Calculated properties

## amorphous InGaZnO4, Zn atom (neighbours O at 1.91, 1.95, 2.01 and 2.12 Å; nearest metal Ga at 3.06 Å; 6.27 Å from the defect) at an O vacancy (charge +1; the missing O was bonded to 2 Ga and 1 Zn; nearest metals Ga at 1.1 Å, Zn at 2.1 Å, Ga at 2.8 Å, Ga at 3.0 Å and Ga at 3.2 Å)
r2SCAN meta-GGA results
remark: not checked against measurements; a learned potential made the glass; the isotropic part lacks core polarization; this form is never the stable one in HSE06
⁶⁷Zn isotropic hyperfine parameter A_iso: 8.3 MHz
zinc-67 principal hyperfine parameter A of smallest magnitude: 7.7 MHz
⁶⁷Zn hyperfine tensor eigenvalue of second-largest magnitude: 7.9 MHz
principal value of A(⁶⁷Zn) with the largest magnitude: 9.2 MHz

## amorphous SiO2 with 4.1 OH per nm², reaction O-[C3H9Si]* + HfCp(NMe2)3 → O-Hf(C5H5)(NMe2)2* + [C3H9Si]NMe2 (HfCp(NMe2)3 = (cyclopentadienyl)tris(dimethylamido)hafnium) at a full inhibitor layer of (dimethylamino)trimethylsilane (bound by SiMe3(NMe2) + H* → SiC3H9* + C2H7N; 2.8 per nm²), 1.45 nm² cell
r2SCAN+rVV10 results
remark: not checked against measurements; one patch of a glass that a learned potential made; the slab has a lower form
ΔE_rxn (separated reactants → adsorbed products): -0.21 eV
reaction energy including product desorption, relative to the separated reactants: -0.15 eV